Simulation summary

Crystal  Space group  Case  Method  Mean outward shift of the defect site's first shell of neighbours [Å]  Largest shift of a host atom [Å]
orthorhombic TiTaCo2Al4  Pmm2  Co_Ta⁰, 32-site supercell  r2SCAN meta-GGA  -0.060  0.165
rhombohedral NaAg2SbBr6  R3  V_Ag⁰ (site 2 of 2), 30-site supercell  r2SCAN meta-GGA  0.059  0.257
Mg5Pd  P31m  neutral Mg-on-Pd antisite, 72-atom cell  r2SCAN meta-GGA  0.108  0.112
monoclinic Y2Pt2In3  C2/m  V_Y⁰, 28-site supercell  r2SCAN meta-GGA  -0.030  0.220
rhombohedral TaNb2WC3  R3m  V_Ta⁰, 28-site supercell  r2SCAN meta-GGA  0.021  0.183
Mg4Rh2AuCu  R-3m  neutral Au vacancy, 32-atom cell  r2SCAN meta-GGA  -0.101  0.109
orthorhombic FrGaP  Immm  Ga_P⁰, 30-site supercell  r2SCAN meta-GGA  0.180  0.250
orthorhombic Pb5Sn2Se7  Immm  V_Se⁰ (site 4 of 4), 28-site supercell  r2SCAN meta-GGA  -0.097  0.205
tetragonal MgLa2Ni3Sb4  P-4m2  V_Ni⁰ (5-fold site), 30-site supercell  r2SCAN meta-GGA  -0.032  0.129
Ca2Pt3AlGe4  P-4m2  neutral Pt-on-Ge antisite (site 3 of 3), 30-atom cell  r2SCAN meta-GGA  0.143  0.399
Sc3NbPd12  P4/mmm  neutral Sc-on-Pd antisite (site 1 of 5), 32-atom cell  r2SCAN meta-GGA  -0.016  0.046
orthorhombic Mn2CoPt2Ni11  Pmmm  V_Ni⁰ (site 1 of 4), 32-site supercell  DFT (PBEsol)  -0.022  0.090
TiPtS4  P-3m1  neutral S vacancy (site 1 of 4), 36-atom cell  r2SCAN+D3(BJ)  0.343  0.362
cubic Rh6SnSb  Fm-3m  V_Sn⁰, 32-site supercell  r2SCAN meta-GGA  -0.043  0.043
AuCu  Pmma  neutral Au-on-Cu antisite, 32-atom cell  r2SCAN meta-GGA  0.051  0.121
tetragonal ordered Sn0.5Ge0.25Si0.25  I-42d  Si_Ge⁰, 32-site supercell  r2SCAN meta-GGA  -0.030  0.030